r²SCAN+rVV10 run on otherwise clean GaAs(111)B-2×2, reaction CH3* → CH3(g) (desorption of a radical) at a surface As adatom, with a bare neighbouring As atom, 1.66 nm² surface cell (remark: not checked against measurements) finished: desorption energy = 0.83 eV
RPBE//r²SCAN+rVV10 run on H-covered 4H-SiC(000-1), reaction H* → H(g) (desorption of a radical) at a surface C atom, 0.98 nm² cell (remark: not checked against measurements) finished: desorption energy = 4.25 eV